Calculated properties

Formula & Space group & Case & Functional & Result \\
\hline
TiFeCoGa(111) & F$\bar{4}$3m & Ti-terminated, with Co beneath and, on the other side, Fe-terminated, with Ga beneath & r2SCAN & mean surface energy 3.13 J/m²; mean tensile surface stress averaged over directions 1.8 N/m \\
RbZr2(PO4)3 & R-3c & Cl on O's site, site 36f at 0.05 0.21 0.2 & r²SCAN with HSE06 band edges & transition level above valence band (+1/-1) 4.17 eV; transition level below conduction band (+1/-1) 2.15 eV \\